DFT results

formula, case, theory, remark, ¹¹⁵In NMR quadrupolar coupling parameter C_Q [MHz]
amorphous InGaZnO4 of low density (5.53 g/cm³), "In atom (bonded to 5 O; to 6 O without the defect; 2.22 Å from the defect) at an O vacancy (charge +2; the missing O was bonded to 2 In and 1 Zn; nearest metals In at 2.2 Å, In at 2.4 Å, Zn at 2.6 Å, Zn at 3.7 Å and Zn at 3.7 Å)", LAK on r²SCAN geometries, "such values missed their lab check, which had only other elements; a learned potential made the glass", -266